First-principles data

4H-SiC (space group P63mc), interstitial Ru, 4H polytype, charge -1, spin 1/2, about C1 symmetry, nucleus: Ru with 4 C at 2.00 to 2.17 Å and 6 Si at 2.16 to 2.48 Å, part of the defect and with the most spin
functional: PBEsol on HSE06 geometries
N↑ − N↓ in the atom's Voronoi cell: 0.271 electrons

hexagonal lanthanum(III) oxide, substitutional Fe on the La site (Fe_La), charge +3, spin 2, about C1 symmetry, nucleus: Fe with 4 O at 1.70 to 1.73 Å, part of the defect and with the most spin
functional: HSE
remark: this charge is never the stable one; a lower, rearranged state exists
N↑ − N↓ in the atom's Voronoi cell: 2.606 electrons
s-orbital spin population in the atom's PAW sphere: 0.011 electrons
integrated p spin density inside the atomic PAW sphere: 0.023 electrons
d-orbital spin population in the atom's PAW sphere: 2.526 electrons